Calculated properties

DFT (PBEsol) run on Cu_5 on bare Ge(100)-p(2×2) with tilted (buckled) dimers, lowest form found, unreacted with the surface (remark: the same calculation in r2SCAN+rVV10 missed its lab check; an atom lies within the surface; may include a change of the surface itself; includes the cost of raising sunken adatoms to the surface; includes a change of depth between the clusters; rests on an intact structure that is metastable against reacting with the surface) finished: energy cost of splitting off one atom as an isolated adatom = -0.08 eV